{"compound": "Ru2CuAl3", "space_group": "P4/nmm", "method": "optB86b-vdW", "average DOS within approximately ±0.4 eV of the Fermi level [states/eV per atom]": 0.333}
{"compound": "Pt8In2P", "space_group": "Cmmm", "system": "Pb incorporated on the In sublattice (Pb_In), 1 in 6", "method": "r2SCAN+SOC", "average DOS within approximately ±0.4 eV of the Fermi level [states/eV per atom]": 0.372}
{"compound": "WSi3C4", "space_group": "Fmm2", "method": "LDA", "average DOS within approximately ±0.4 eV of the Fermi level [states/eV per atom]": 0.505}
{"compound": "Ta6W5Al", "space_group": "C2/m", "system": "neutral Ta vacancy defect (Vac_Ta) (next to 1 Al, 6 Ta and 7 W), 24-atom cell", "method": "HISS", "average DOS within approximately ±0.4 eV of the Fermi level [states/eV per atom]": 0.605}
{"compound": "SrMgCu2Si2", "space_group": "C2/m", "method": "HSE06", "average DOS within approximately ±0.4 eV of the Fermi level [states/eV per atom]": 0.341}
{"compound": "BaPtPd2Ga4", "space_group": "R-3m", "system": "Al incorporated on the Ga sublattice (Al_Ga) (13-fold site), 1 in 16", "method": "HSE06", "average DOS within approximately ±0.4 eV of the Fermi level [states/eV per atom]": 0.303}
{"compound": "MgHfZr6", "space_group": "P4/mmm", "system": "neutral Mg-on-Zr antisite (next to 4 Hf and 8 Zr), 32-atom cell", "method": "r2SCAN-L", "average DOS within approximately ±0.4 eV of the Fermi level [states/eV per atom]": 1.217}
{"compound": "Au8Ag3In2", "space_group": "Cmmm", "system": "neutral H interstitial, 26-atom cell", "method": "BEEF-vdW", "average DOS within approximately ±0.4 eV of the Fermi level [states/eV per atom]": 0.303}
{"compound": "α-tin", "system": "Ni substitutional (Ni_Sn), 1 in 32", "method": "HSE06", "average DOS within approximately ±0.4 eV of the Fermi level [states/eV per atom]": 0.236}
{"compound": "HfAs", "space_group": "R3m", "method": "optB88-vdW", "average DOS within approximately ±0.4 eV of the Fermi level [states/eV per atom]": 0.286}
{"compound": "Ba2CuO3", "space_group": "Immm", "method": "SOGGA", "average DOS within approximately ±0.4 eV of the Fermi level [states/eV per atom]": 0.127}
{"compound": "La4B2O5", "space_group": "C2/m", "method": "PBEsol+D3(BJ)", "average DOS within approximately ±0.4 eV of the Fermi level [states/eV per atom]": 0.373}
{"compound": "CaZnIn", "space_group": "Pnma", "system": "neutral In-on-Zn antisite defect (In_Zn), 24-atom cell", "method": "HSEsol", "average DOS within approximately ±0.4 eV of the Fermi level [states/eV per atom]": 0.323}
{"compound": "Pt2Te3", "space_group": "C2/m", "system": "W incorporated on the Pt sublattice (W_Pt) (next to 3 Pt and 3 Te), 1 in 12", "method": "r2SCAN+rVV10", "average DOS within approximately ±0.4 eV of the Fermi level [states/eV per atom]": 0.322}
{"compound": "Ir4CuPd3", "space_group": "C222", "method": "PBEsol", "average DOS within approximately ±0.4 eV of the Fermi level [states/eV per atom]": 1.013, "modulus of rigidity (Hill average) [GPa]": 125.5, "E_VRH [GPa]": 329.2, "highest zone-center phonon frequency of the computed cell [cm⁻¹]": 251.6, "ΔE_mix vs. I41/amd IrCu and I41/amd IrPd [meV per atom]": -12.01, "Poisson's ratio (Voigt–Reuss–Hill average)": 0.312}
{"compound": "CdI2-type vanadium ditelluride", "system": "Sb incorporated on the vanadium sublattice (Sb_V), 1 in 9", "method": "r2SCAN+D3(BJ)", "average DOS within approximately ±0.4 eV of the Fermi level [states/eV per atom]": 0.638, "spin polarization around the Fermi energy [%]": 47.57, "total magnetic moment per cell [Bohr magnetons]": 11.97, "maximum spin magnetic moment on a single atom [Bohr magnetons]": 1.832}
{"compound": "Nb2Pd9Bi", "space_group": "P4/mmm", "system": "Ta incorporated on the Nb sublattice (Ta_Nb), 1 in 4", "method": "r2SCAN-L", "average DOS within approximately ±0.4 eV of the Fermi level [states/eV per atom]": 0.691}
{"compound": "PtPdAgGa", "space_group": "P4mm", "system": "Zn substituting for Pt, 25% Zn", "method": "MS1", "average DOS within approximately ±0.4 eV of the Fermi level [states/eV per atom]": 0.317}
{"compound": "SnGe5", "space_group": "Pmm2", "system": "Sb incorporated on the Ge sublattice (Sb_Ge) (site 4 of 7), 1 in 20", "method": "HSE06", "average DOS within approximately ±0.4 eV of the Fermi level [states/eV per atom]": 0.183}
{"compound": "TaNbMoP3", "space_group": "Amm2", "system": "Hf incorporated on the Nb sublattice (Hf_Nb), 1 in 5", "method": "PBEsol", "average DOS within approximately ±0.4 eV of the Fermi level [states/eV per atom]": 0.280}
{"compound": "Nb2Ru3Al", "space_group": "P4/mmm", "system": "neutral Ru vacancy (8-fold site), 24-atom cell", "method": "r2SCAN", "average DOS within approximately ±0.4 eV of the Fermi level [states/eV per atom]": 0.491}
{"compound": "ThSi2-type YSi2", "space_group": "I41/amd", "method": "PBEsol", "average DOS within approximately ±0.4 eV of the Fermi level [states/eV per atom]": 0.428}
{"compound": "ScZrN2", "space_group": "R-3m", "system": "C incorporated on the N sublattice (C_N), 1 in 14", "method": "HSE06", "average DOS within approximately ±0.4 eV of the Fermi level [states/eV per atom]": 0.185}
{"compound": "TiPSe4", "space_group": "P2/m", "method": "r2SCAN+D3(BJ)", "average DOS within approximately ±0.4 eV of the Fermi level [states/eV per atom]": 0.331}